Calculated properties

Crystal & Case & Functional & Remark & ¹⁷O quadrupole coupling constant (C_Q) [MHz] \\
\hline
InGaZnO4 in a low-density amorphous state at 4.75 g/cm³ & O atom (bonded to 1 Ga and 3 Zn; to 1 In and 2 Zn without the defect; 3.80 Å from the defect) at interstitial H (charge -1; as a hydroxyl; nearest metals Zn at 2.4 Å, In at 2.7 Å, Ga at 3.0 Å, Zn at 3.4 Å and Zn at 4.0 Å) & HSE06 on r2SCAN geometries & such values missed their lab check; a learned potential made the glass; metals trap two of the electrons, and in HSE06 such forms are almost never as stable as charge +1; includes a lasting rearrangement of the glass & 3.89 \\